DFT results

According to r2SCAN+rVV10, one Fe atom on free-standing monolayer 1T-HfSe2 with two Se vacancies, one in each face and as close as they can be (at the transition state for passing through) has a distance from the sheet's mid-plane of 0.05 Å, a net Bader charge of Fe of -0.21 e, a nearest-neighbour Fe–Se distance of 2.51 Å, a nearest-neighbour Fe–Hf distance of 2.61 Å and a structural deformation energy of the sheet of 0.25 eV.